Relaxed structures from a DFT study of Cl2 adsorbed on fluorinated bixbyite Y2O3(111), with 3.1 bridging F per nm²

They can include metastable forms and reference structures, such as a clean host or a free molecule. Learned potentials proposed many of the starting structures, and made any amorphous part.

A slab (Cl2F12O66Y48), relaxed in r2SCAN+rVV10 with the first 43 atoms held:
128
Lattice="14.9658 0 0 -7.4829 12.9608 0 0 0 26" pbc="T T F"
F 4.047 0.017 5.001
F 12.923 3.493 5
F 5.474 9.456 5.006
F 0.049 6.609 5.212
F -1.782 9.61 5.212
F 1.732 9.696 5.212
O 3.622 6.319 5.573
O -3.82 6.661 5.574
O 0.197 12.935 5.573
O 10.936 0.109 5.799
O 9.258 3.16 5.781
O 2.113 3.43 5.799
O 5.593 3.358 5.781
O 7.597 6.435 5.781
O 9.4 9.412 5.8
Y -1.974 5.538 6.064
Y 3.67 8.479 6.064
Y -1.698 11.896 6.064
Y 3.773 2.04 6.223
Y 7.346 2.067 6.154
Y 11.31 2.242 6.223
Y 9.499 5.325 6.154
Y 5.602 5.561 6.154
Y 7.366 8.671 6.223
Y 0 8.637 6.348
Y 1.764 5.469 6.401
Y -3.626 8.694 6.401
Y 1.86 11.75 6.401
Y 0.272 2.369 6.498
Y -5.563 11.536 6.499
Y 5.291 12.004 6.497
O 1.866 0.789 6.745
O 13.347 1.215 6.743
O 7.237 10.947 6.746
O 5.519 0.789 7.097
O 11.52 4.381 7.097
O -0.263 4.499 7.071
O 5.409 7.783 7.095
O 3.713 10.479 7.072
O -3.451 10.934 7.072
O -1.658 7.551 7.281
O 1.77 7.746 7.28
O -0.112 10.617 7.281
O 7.586 2.302 8.312
O 5.696 5.222 8.306
O 9.163 5.399 8.302
O 11.033 1.94 8.474
O 3.664 2.43 8.471
O 7.757 8.58 8.463
O 2.053 5.155 8.615
O -4.051 8.609 8.61
O 1.988 12.15 8.62
O 0.255 2.145 8.716
O -5.754 11.676 8.714
O 5.507 12.104 8.711
Y 2.117 0.935 9.099
Y 13.099 1.359 9.108
Y 7.232 10.661 9.095
Y 5.638 1.329 9.193
Y 10.99 4.197 9.184
Y 5.824 7.417 9.19
Y 0.013 4.33 9.285
Y 7.486 4.315 9.345
Y -3.749 10.791 9.29
Y 3.737 10.822 9.307
Y 9.145 1.208 9.5
Y 3.97 4.431 9.465
Y 1.878 7.301 9.514
Y 9.328 7.302 9.465
Y -2.117 7.685 9.499
Y 0.22 10.915 9.494
O -0.226 6.498 9.87
O 1.987 9.526 9.882
O -1.774 9.902 9.865
O 4.03 0.016 9.994
O -2.011 3.493 9.965
O 5.479 9.466 9.99
O 7.202 0.036 10.189
O 11.3 6.203 10.173
O 3.93 6.686 10.177
O 5.825 3.205 10.435
O 9.267 3.39 10.38
O 7.378 6.327 10.381
O 13.203 0.883 11.339
O 1.65 1.104 11.331
O 7.611 10.99 11.327
O 0.302 4.151 11.494
O -4.067 10.672 11.497
O 3.8 11.181 11.511
O 9.505 0.83 11.622
O 3.461 4.262 11.571
O 9.452 7.854 11.56
O 1.63 7.465 11.838
O -1.848 7.808 11.814
O 0.147 10.586 11.787
Y -0.222 6.266 12.107
Y 2.191 9.675 12.13
Y -2.012 9.998 12.114
Y -1.722 3.17 12.164
Y 5.621 9.886 12.196
Y -3.873 12.904 12.2
Y 14.955 0.005 12.265
Y 3.627 6.449 12.406
Y -3.738 6.6 12.394
Y 0.114 12.742 12.399
Y 9.433 3.119 12.525
Y 5.366 3.382 12.543
Y 7.625 6.593 12.53
Y 9.168 9.733 12.543
Y 1.941 3.089 12.555
Y 11.264 0.158 12.687
O -2.073 5.211 12.795
O 4.018 8.574 12.796
O -1.949 12.137 12.819
O 11.384 2.378 12.915
O 9.393 5.299 12.891
O 5.681 5.521 12.905
O 3.786 1.975 13.073
O 7.301 2.209 13.09
O 7.282 8.692 13.052
F -0.037 2.05 13.397
F 1.962 11.654 13.398
F 5.763 11.903 13.412
F -5.691 11.993 13.399
F -3.873 8.752 13.516
F 1.92 5.205 13.559
Cl 8.494 1.494 14.502
Cl 10.406 0.574 15.566

A slab (Cl2F12O66Y48), relaxed in r2SCAN+rVV10 with the first 43 atoms held:
128
Lattice="14.9658 0 0 -7.4829 12.9608 0 0 0 26" pbc="T T F"
F 4.047 0.017 5.001
F 12.923 3.493 5
F 5.474 9.456 5.006
F 0.049 6.609 5.212
F -1.782 9.61 5.212
F 1.732 9.696 5.212
O 3.622 6.319 5.573
O -3.82 6.661 5.574
O 0.197 12.935 5.573
O 10.936 0.109 5.799
O 9.258 3.16 5.781
O 2.113 3.43 5.799
O 5.593 3.358 5.781
O 7.597 6.435 5.781
O 9.4 9.412 5.8
Y -1.974 5.538 6.064
Y 3.67 8.479 6.064
Y -1.698 11.896 6.064
Y 3.773 2.04 6.223
Y 7.346 2.067 6.154
Y 11.31 2.242 6.223
Y 9.499 5.325 6.154
Y 5.602 5.561 6.154
Y 7.366 8.671 6.223
Y 0 8.637 6.348
Y 1.764 5.469 6.401
Y -3.626 8.694 6.401
Y 1.86 11.75 6.401
Y 0.272 2.369 6.498
Y -5.563 11.536 6.499
Y 5.291 12.004 6.497
O 1.866 0.789 6.745
O 13.347 1.215 6.743
O 7.237 10.947 6.746
O 5.519 0.789 7.097
O 11.52 4.381 7.097
O -0.263 4.499 7.071
O 5.409 7.783 7.095
O 3.713 10.479 7.072
O -3.451 10.934 7.072
O -1.658 7.551 7.281
O 1.77 7.746 7.28
O -0.112 10.617 7.281
O 7.586 2.32 8.303
O 5.707 5.234 8.304
O 9.171 5.414 8.311
O 11.033 1.947 8.463
O 3.654 2.429 8.46
O 7.766 8.58 8.469
O 2.044 5.149 8.614
O -4.039 8.61 8.62
O 1.993 12.146 8.616
O 0.247 2.139 8.714
O -5.752 11.674 8.713
O 5.497 12.101 8.715
Y 2.118 0.933 9.093
Y 13.096 1.361 9.095
Y 7.236 10.659 9.097
Y 5.633 1.339 9.188
Y 10.99 4.211 9.192
Y 5.834 7.412 9.187
Y 0.005 4.318 9.293
Y -3.742 10.793 9.294
Y 3.729 10.797 9.29
Y 7.486 4.324 9.356
Y 9.142 1.214 9.454
Y 3.975 4.427 9.464
Y 1.879 7.282 9.507
Y 9.34 7.308 9.492
Y -2.098 7.69 9.504
Y 0.223 10.929 9.516
O -0.221 6.478 9.878
O 1.972 9.51 9.88
O -1.759 9.91 9.888
O 4.029 0.02 9.986
O 12.934 3.477 9.993
O 5.477 9.464 9.981
O 7.204 0.05 10.172
O 11.319 6.215 10.188
O 3.937 6.686 10.172
O 5.793 3.228 10.382
O 9.277 3.397 10.393
O 7.391 6.338 10.395
O 13.189 0.87 11.325
O 1.646 1.1 11.325
O 7.616 10.986 11.328
O 0.27 4.113 11.504
O -4.078 10.678 11.489
O 3.757 11.127 11.503
O 9.549 0.835 11.555
O 3.442 4.262 11.559
O 9.478 7.833 11.609
O 1.638 7.453 11.827
O -1.806 7.801 11.819
O 0.196 10.627 11.842
Y -0.196 6.23 12.12
Y 2.171 9.633 12.117
Y -1.998 10.018 12.138
Y -1.762 3.155 12.2
Y 5.612 9.867 12.184
Y -3.876 12.903 12.191
Y -7.482 12.958 12.256
Y 3.641 6.417 12.398
Y -3.667 6.657 12.413
Y 0.088 12.872 12.4
Y 11.319 0.127 12.55
Y 9.354 2.956 12.515
Y 1.955 3.084 12.547
Y 5.454 3.315 12.531
Y 7.59 6.611 12.553
Y 9.189 9.725 12.579
O -2.072 5.2 12.814
O 4.016 8.553 12.801
O -1.951 12.151 12.803
O 7.343 2.15 12.89
O 9.392 5.2 12.861
O 5.696 5.495 12.89
O 7.263 8.698 13.012
O 3.802 1.969 13.052
O 11.361 2.28 13.062
F -0.058 2.03 13.395
F 5.743 11.896 13.392
F -5.699 11.997 13.402
F 1.864 5.218 13.531
F -3.736 8.857 13.455
F 2.02 11.993 13.549
Cl 9.495 6.3 14.664
Cl 9.568 7.707 16.36

A slab (Cl2F12O66Y48), relaxed in r2SCAN+rVV10 with the first 43 atoms held:
128
Lattice="14.9658 0 0 -7.4829 12.9608 0 0 0 26" pbc="T T F"
F 4.047 0.017 5.001
F 12.923 3.493 5
F 5.474 9.456 5.006
F 0.049 6.609 5.212
F -1.782 9.61 5.212
F 1.732 9.696 5.212
O 3.622 6.319 5.573
O -3.82 6.661 5.574
O 0.197 12.935 5.573
O 10.936 0.109 5.799
O 9.258 3.16 5.781
O 2.113 3.43 5.799
O 5.593 3.358 5.781
O 7.597 6.435 5.781
O 9.4 9.412 5.8
Y -1.974 5.538 6.064
Y 3.67 8.479 6.064
Y -1.698 11.896 6.064
Y 3.773 2.04 6.223
Y 7.346 2.067 6.154
Y 11.31 2.242 6.223
Y 9.499 5.325 6.154
Y 5.602 5.561 6.154
Y 7.366 8.671 6.223
Y 0 8.637 6.348
Y 1.764 5.469 6.401
Y -3.626 8.694 6.401
Y 1.86 11.75 6.401
Y 0.272 2.369 6.498
Y -5.563 11.536 6.499
Y 5.291 12.004 6.497
O 1.866 0.789 6.745
O 13.347 1.215 6.743
O 7.237 10.947 6.746
O 5.519 0.789 7.097
O 11.52 4.381 7.097
O -0.263 4.499 7.071
O 5.409 7.783 7.095
O 3.713 10.479 7.072
O -3.451 10.934 7.072
O -1.658 7.551 7.281
O 1.77 7.746 7.28
O -0.112 10.617 7.281
O 7.58 2.32 8.299
O 5.7 5.234 8.3
O 9.166 5.407 8.3
O 11.039 1.946 8.458
O 3.652 2.424 8.46
O 7.757 8.583 8.461
O 2.043 5.149 8.616
O -4.038 8.615 8.618
O 2.002 12.148 8.616
O 0.25 2.14 8.717
O -5.751 11.666 8.719
O 5.497 12.098 8.718
Y 2.118 0.931 9.092
Y 13.097 1.363 9.095
Y 7.236 10.658 9.086
Y 5.635 1.335 9.188
Y 10.991 4.209 9.188
Y 5.824 7.407 9.189
Y 0.003 4.324 9.3
Y 7.484 4.319 9.349
Y -3.736 10.788 9.299
Y 3.726 10.8 9.301
Y 9.146 1.227 9.454
Y 3.975 4.421 9.456
Y 1.878 7.28 9.511
Y 9.333 7.306 9.462
Y -2.105 7.689 9.517
Y 0.232 10.943 9.505
O -0.234 6.483 9.89
O 1.971 9.514 9.876
O -1.744 9.915 9.89
O 4.029 0.01 9.989
O 12.937 3.476 9.989
O 5.482 9.462 10.002
O 7.21 0.06 10.17
O 11.31 6.212 10.174
O 3.939 6.679 10.189
O 5.789 3.224 10.376
O 9.277 3.4 10.374
O 7.382 6.332 10.377
O 13.19 0.869 11.325
O 1.648 1.093 11.322
O 7.601 10.983 11.33
O 9.562 0.852 11.539
O 0.27 4.124 11.512
O -4.035 10.65 11.518
O 3.757 11.099 11.539
O 3.438 4.244 11.55
O 9.451 7.846 11.555
O 1.653 7.44 11.796
O -1.836 7.819 11.842
O 0.218 10.647 11.83
Y -0.217 6.252 12.14
Y 2.137 9.635 12.121
Y -1.946 10.027 12.129
Y -1.759 3.161 12.196
Y 5.675 9.901 12.178
Y -3.86 12.894 12.197
Y 0.003 0.008 12.257
Y 3.613 6.335 12.409
Y -3.749 6.596 12.404
Y 0.113 12.918 12.404
Y 1.949 3.068 12.546
Y 9.366 3.069 12.525
Y 5.462 3.303 12.528
Y 7.621 6.571 12.527
Y 11.301 0.151 12.553
Y 9.194 9.71 12.557
O -2.087 5.2 12.797
O 4.089 8.522 12.846
O -1.927 12.166 12.798
O 7.367 2.189 12.882
O 9.383 5.28 12.882
O 5.688 5.477 12.883
O 3.804 1.959 13.05
O 7.285 8.686 13.046
O 11.359 2.308 13.053
F -0.054 2.025 13.397
F 5.761 11.901 13.394
F -5.695 11.989 13.39
F 1.882 5.173 13.53
F -3.939 8.695 13.562
F 2.002 12.075 13.562
Cl 2.835 8.389 14.55
Cl 1.229 8.216 16.04

A slab (Cl2F12O66Y48), relaxed in r2SCAN+rVV10 with the first 43 atoms held:
128
Lattice="14.9658 0 0 -7.4829 12.9608 0 0 0 26" pbc="T T F"
F 4.047 0.017 5.001
F 12.923 3.493 5
F 5.474 9.456 5.006
F 0.049 6.609 5.212
F -1.782 9.61 5.212
F 1.732 9.696 5.212
O 3.622 6.319 5.573
O -3.82 6.661 5.574
O 0.197 12.935 5.573
O 10.936 0.109 5.799
O 9.258 3.16 5.781
O 2.113 3.43 5.799
O 5.593 3.358 5.781
O 7.597 6.435 5.781
O 9.4 9.412 5.8
Y -1.974 5.538 6.064
Y 3.67 8.479 6.064
Y -1.698 11.896 6.064
Y 3.773 2.04 6.223
Y 7.346 2.067 6.154
Y 11.31 2.242 6.223
Y 9.499 5.325 6.154
Y 5.602 5.561 6.154
Y 7.366 8.671 6.223
Y 0 8.637 6.348
Y 1.764 5.469 6.401
Y -3.626 8.694 6.401
Y 1.86 11.75 6.401
Y 0.272 2.369 6.498
Y -5.563 11.536 6.499
Y 5.291 12.004 6.497
O 1.866 0.789 6.745
O 13.347 1.215 6.743
O 7.237 10.947 6.746
O 5.519 0.789 7.097
O 11.52 4.381 7.097
O -0.263 4.499 7.071
O 5.409 7.783 7.095
O 3.713 10.479 7.072
O -3.451 10.934 7.072
O -1.658 7.551 7.281
O 1.77 7.746 7.28
O -0.112 10.617 7.281
O 7.579 2.316 8.3
O 5.699 5.231 8.3
O 9.165 5.408 8.299
O 11.04 1.949 8.454
O 3.654 2.421 8.461
O 7.756 8.583 8.459
O 2.041 5.148 8.614
O -4.037 8.619 8.618
O 1.997 12.146 8.617
O 0.251 2.14 8.716
O -5.749 11.669 8.719
O 5.497 12.102 8.718
Y 2.117 0.932 9.089
Y 13.096 1.365 9.09
Y 7.233 10.655 9.101
Y 5.634 1.33 9.193
Y 10.991 4.215 9.186
Y 5.823 7.41 9.187
Y 0.005 4.321 9.295
Y 7.483 4.32 9.348
Y -3.742 10.789 9.306
Y 3.733 10.802 9.302
Y 9.153 1.231 9.44
Y 3.974 4.42 9.46
Y 1.876 7.276 9.507
Y 9.327 7.311 9.461
Y -2.11 7.693 9.507
Y 0.234 10.939 9.517
O -0.234 6.484 9.879
O 1.972 9.507 9.885
O -1.744 9.919 9.896
O 4.023 0.01 10.001
O 12.941 3.482 9.986
O 5.473 9.461 9.993
O 7.222 0.059 10.182
O 11.31 6.216 10.166
O 3.93 6.68 10.172
O 5.792 3.219 10.376
O 9.28 3.402 10.369
O 7.378 6.331 10.374
O 13.18 0.881 11.317
O 1.649 1.09 11.326
O 7.603 10.976 11.327
O 9.585 0.86 11.527
O 0.278 4.133 11.512
O 9.437 7.857 11.547
O -4.029 10.655 11.533
O 3.75 11.124 11.526
O 3.445 4.25 11.552
O 1.633 7.437 11.832
O -1.831 7.826 11.827
O 0.214 10.649 11.871
Y -0.23 6.249 12.114
Y 2.181 9.605 12.111
Y -1.955 9.999 12.135
Y -1.755 3.164 12.194
Y 5.625 9.851 12.202
Y -3.945 12.913 12.196
Y 7.464 12.953 12.247
Y 3.652 6.396 12.401
Y -3.761 6.593 12.398
Y 0.205 12.946 12.391
Y 11.328 0.159 12.55
Y 9.379 3.085 12.522
Y 5.463 3.304 12.525
Y 7.626 6.577 12.525
Y 1.957 3.095 12.556
Y 9.193 9.708 12.599
O -2.087 5.204 12.796
O 4.021 8.537 12.803
O -1.891 12.258 12.76
O 7.387 2.192 12.879
O 9.388 5.283 12.878
O 5.702 5.475 12.88
O 3.799 1.958 13.047
O 11.365 2.318 13.053
O 7.283 8.679 13.06
F -0.06 2.031 13.383
F 5.742 11.899 13.391
F -5.759 12.005 13.371
F -3.936 8.613 13.523
F 1.929 5.192 13.565
F 2.031 12.121 13.599
Cl -2.807 11.522 14.52
Cl -3.976 10.664 16.166

A slab (Cl2F12O66Y48), relaxed in r2SCAN+rVV10 with the first 43 atoms held:
128
Lattice="14.9658 0 0 -7.4829 12.9608 0 0 0 26" pbc="T T F"
F 4.047 0.017 5.001
F 12.923 3.493 5
F 5.474 9.456 5.006
F 0.049 6.609 5.212
F -1.782 9.61 5.212
F 1.732 9.696 5.212
O 3.622 6.319 5.573
O -3.82 6.661 5.574
O 0.197 12.935 5.573
O 10.936 0.109 5.799
O 9.258 3.16 5.781
O 2.113 3.43 5.799
O 5.593 3.358 5.781
O 7.597 6.435 5.781
O 9.4 9.412 5.8
Y -1.974 5.538 6.064
Y 3.67 8.479 6.064
Y -1.698 11.896 6.064
Y 3.773 2.04 6.223
Y 7.346 2.067 6.154
Y 11.31 2.242 6.223
Y 9.499 5.325 6.154
Y 5.602 5.561 6.154
Y 7.366 8.671 6.223
Y 0 8.637 6.348
Y 1.764 5.469 6.401
Y -3.626 8.694 6.401
Y 1.86 11.75 6.401
Y 0.272 2.369 6.498
Y -5.563 11.536 6.499
Y 5.291 12.004 6.497
O 1.866 0.789 6.745
O 13.347 1.215 6.743
O 7.237 10.947 6.746
O 5.519 0.789 7.097
O 11.52 4.381 7.097
O -0.263 4.499 7.071
O 5.409 7.783 7.095
O 3.713 10.479 7.072
O -3.451 10.934 7.072
O -1.658 7.551 7.281
O 1.77 7.746 7.28
O -0.112 10.617 7.281
O 7.581 2.323 8.29
O 5.706 5.231 8.292
O 9.156 5.396 8.291
O 11.051 1.948 8.457
O 3.649 2.415 8.453
O 7.746 8.588 8.455
O 2.041 5.153 8.62
O -4.054 8.623 8.612
O 2.016 12.146 8.617
O 0.256 2.156 8.729
O -5.752 11.662 8.727
O 5.484 12.092 8.73
Y 2.118 0.928 9.096
Y 13.104 1.368 9.102
Y 7.236 10.663 9.072
Y 5.634 1.33 9.184
Y 10.993 4.21 9.184
Y 5.827 7.399 9.183
Y 7.487 4.311 9.345
Y 0.009 4.352 9.338
Y -3.726 10.775 9.327
Y 3.704 10.786 9.323
Y 9.152 1.234 9.44
Y 3.981 4.408 9.422
Y 9.323 7.299 9.441
Y 1.887 7.273 9.52
Y -2.136 7.696 9.505
Y 0.225 10.968 9.482
O -0.233 6.531 9.913
O 1.946 9.498 9.909
O -1.728 9.922 9.888
O 12.95 3.488 10.007
O 5.477 9.458 10.013
O -3.456 12.958 9.998
O 7.219 0.097 10.147
O 11.269 6.202 10.149
O 3.964 6.663 10.191
O 5.79 3.216 10.366
O 9.28 3.396 10.367
O 7.374 6.323 10.364
O 13.192 0.863 11.328
O 1.648 1.088 11.324
O 7.581 10.994 11.333
O 9.586 0.852 11.52
O 3.433 4.204 11.503
O 9.403 7.851 11.526
O 0.287 4.207 11.582
O -4.004 10.608 11.572
O 3.727 11.017 11.606
O 0.251 10.756 11.729
O 1.743 7.379 11.81
O -1.986 7.827 11.753
Y 5.723 9.964 12.14
Y -1.744 3.207 12.214
Y -0.302 6.405 12.186
Y 1.995 9.604 12.172
Y -1.834 10.017 12.175
Y -3.845 12.863 12.205
Y 0.011 0.028 12.264
Y 3.617 6.208 12.386
Y -3.803 6.6 12.394
Y 0.126 12.946 12.387
Y 9.382 3.071 12.517
Y 5.476 3.272 12.518
Y 7.608 6.565 12.507
Y 11.302 0.151 12.551
Y 1.958 3.056 12.559
Y 9.201 9.687 12.576
O -2.111 5.237 12.801
O -1.899 12.174 12.792
O 7.385 2.203 12.877
O 9.349 5.269 12.868
O 5.691 5.453 12.858
O 3.82 1.939 13.04
O 4.068 8.529 13.02
O 7.23 8.682 13.032
O 11.374 2.306 13.057
F -0.049 2.034 13.404
F 5.767 11.911 13.402
F -5.704 11.979 13.392
F 1.989 12.121 13.584
F 2.176 5.021 13.693
F -4.156 8.539 13.675
Cl -0.02 8.68 14.038
Cl 4.046 8.124 14.664

A slab (Cl2F12O66Y48), relaxed in r2SCAN+rVV10 with the first 43 atoms held:
128
Lattice="14.9658 0 0 -7.4829 12.9608 0 0 0 26" pbc="T T F"
F 4.047 0.017 5.001
F 12.923 3.493 5
F 5.474 9.456 5.006
F 0.049 6.609 5.212
F -1.782 9.61 5.212
F 1.732 9.696 5.212
O 3.622 6.319 5.573
O -3.82 6.661 5.574
O 0.197 12.935 5.573
O 10.936 0.109 5.799
O 9.258 3.16 5.781
O 2.113 3.43 5.799
O 5.593 3.358 5.781
O 7.597 6.435 5.781
O 9.4 9.412 5.8
Y -1.974 5.538 6.064
Y 3.67 8.479 6.064
Y -1.698 11.896 6.064
Y 3.773 2.04 6.223
Y 7.346 2.067 6.154
Y 11.31 2.242 6.223
Y 9.499 5.325 6.154
Y 5.602 5.561 6.154
Y 7.366 8.671 6.223
Y 0 8.637 6.348
Y 1.764 5.469 6.401
Y -3.626 8.694 6.401
Y 1.86 11.75 6.401
Y 0.272 2.369 6.498
Y -5.563 11.536 6.499
Y 5.291 12.004 6.497
O 1.866 0.789 6.745
O 13.347 1.215 6.743
O 7.237 10.947 6.746
O 5.519 0.789 7.097
O 11.52 4.381 7.097
O -0.263 4.499 7.071
O 5.409 7.783 7.095
O 3.713 10.479 7.072
O -3.451 10.934 7.072
O -1.658 7.551 7.281
O 1.77 7.746 7.28
O -0.112 10.617 7.281
O 7.579 2.323 8.291
O 5.711 5.228 8.29
O 9.16 5.401 8.289
O 11.05 1.951 8.45
O 3.654 2.408 8.457
O 7.749 8.593 8.456
O 2.039 5.134 8.611
O -4.047 8.631 8.616
O 1.998 12.15 8.619
O 0.258 2.144 8.726
O -5.735 11.66 8.732
O 5.484 12.1 8.729
Y 2.113 0.93 9.074
Y 13.102 1.366 9.095
Y 7.224 10.659 9.104
Y 5.64 1.34 9.185
Y 10.996 4.214 9.184
Y 5.819 7.411 9.184
Y 0.011 4.343 9.326
Y 7.487 4.325 9.345
Y -3.716 10.771 9.329
Y 3.707 10.79 9.339
Y 9.161 1.245 9.413
Y 3.981 4.419 9.441
Y 9.317 7.307 9.438
Y 1.883 7.257 9.503
Y -2.133 7.672 9.484
Y 0.241 10.955 9.517
O -0.251 6.501 9.887
O 1.942 9.487 9.909
O -1.717 9.901 9.91
O 4.033 0.005 10.017
O -2.013 3.486 9.997
O 5.463 9.467 10.007
O 11.27 6.203 10.146
O 3.957 6.652 10.148
O 7.218 0.102 10.192
O 5.803 3.218 10.365
O 9.284 3.406 10.365
O 7.379 6.335 10.365
O 13.194 0.882 11.322
O 1.653 1.062 11.331
O 7.613 10.986 11.327
O 9.627 0.875 11.49
O 3.465 4.21 11.524
O 9.425 7.872 11.515
O 0.296 4.189 11.572
O -3.93 10.665 11.619
O 3.689 11.103 11.587
O -1.966 7.807 11.733
O 1.695 7.317 11.751
O 0.231 10.782 11.806
Y -4.017 12.922 12.15
Y -1.734 3.2 12.205
Y -0.283 6.365 12.172
Y 2.087 9.484 12.181
Y 5.575 9.842 12.215
Y -1.825 9.897 12.17
Y 7.449 12.951 12.26
Y 7.805 0.037 12.368
Y 3.668 6.358 12.394
Y -3.801 6.597 12.389
Y 9.399 3.108 12.518
Y 5.475 3.296 12.508
Y 7.61 6.584 12.516
Y 11.347 0.169 12.56
Y 1.975 3.119 12.575
Y 9.178 9.702 12.563
O -2.116 5.229 12.789
O 4.001 8.505 12.798
O 7.407 2.195 12.869
O 9.362 5.291 12.876
O 5.726 5.451 12.867
O -1.88 12.269 12.945
O 3.827 1.915 13.032
O 11.379 2.338 13.044
O 7.271 8.688 13.057
F -0.042 2.028 13.389
F 5.743 11.899 13.404
F -5.741 11.994 13.401
F -4.064 8.577 13.614
F 2.175 5.082 13.68
F 2.039 12.369 13.708
Cl -0.017 8.608 14.034
Cl -2.34 11.953 14.544
